{"compound": "cubic zinc dioxide (ZnO2)", "space_group": "Pa-3, No. 205", "system": "uniaxial [110] strain of +3%, laterally clamped", "method": "HSE", "onset of strong absorption (10 per μm) [eV]": 4.678, "reflectance at 589 nm [%]": 8.973, "refractive index at 589 nm": 1.855, "extinction coefficient at 589 nm": 0.000, "refractive index at 193 nm": 2.018, "extinction coefficient at 193 nm": 0.276}